Simulation summary

Crystal, System, Theory, Remark, s-orbital spin population in the atom's PAW sphere [electrons], p-projected spin density integrated over the atomic PAW sphere [electrons]
amorphous InGaZnO4, "O atom (neighbours In at 2.08 Å (which has 5 O), In at 2.08 Å (5 O), In at 2.18 Å (5 O); 2.66 Å from the defect) at an O vacancy (charge +1; the missing O was bonded to 2 In and 2 Zn; nearest metals Zn at 1.9 Å, In at 2.1 Å, In at 2.4 Å, Ga at 3.0 Å and Zn at 3.4 Å)", HSE06 on r2SCAN geometries, a learned potential made the glass; it may ionize in a larger cell; this form is never the stable one in HSE06, 0.006, 0.040